Simulation summary

We ran r2SCAN shifted to the HSE06 gap+SOC on O5 Sr1 U1 Zn1 in C2/c and found that its direct absorption edge (α = 1 μm⁻¹) is 3.75 eV, its theoretical absorption onset energy minus bandgap is 0.31 eV, its direct absorption edge (α = 10 μm⁻¹) is 4.71 eV, its α_direct at λ = 589 nm is 0.00 per μm and its ideal solar cell efficiency η (thickness L = 0.5 μm, direct absorption) is 0.5 %.